Calculated properties

- bismuth indium selenide (BiInSe₃), substitutional Ga impurity at the In site (GaIn) in a sheet, biaxially strained in plane by -0.8%, doped at 1 in 7: DFT-PBE lattice parameter a 4.068 angstrom, vertical distance between the top and bottom atoms 6.854 angstrom, doped-site bond distance d_avg, averaged over the 6 nearest neighbours 3.019 angstrom, per-atom area change ΔA/A_0 0.000 %
- tantalum molybdenum sulfide (TaMoS₄), neutral Ta vacancy (VTa) in a sheet, supercell size: 36 atoms, reference: pure elements: PET-MAD-S 1.6 (machine-learned potential) defect formation enthalpy ΔH_f 7.1 eV
- perovskite potassium nickel trifluoride (No. 221), substitutional Au impurity at the Ni site (AuNi), sublattice concentration 1/6: DFT-PBEsol lattice parameter a 4.039 angstrom, doped-site bond distance d_avg, averaged over the 6 nearest neighbours 2.249 angstrom, relative change in mean atomic volume 4.804 %
- rubidium potassium chloride (RbK₅Cl₆) (No. 12), (010)-oriented surface, 6.7 Å thick film: HSE06@PBE theoretical VBM–CBM gap 5.4 eV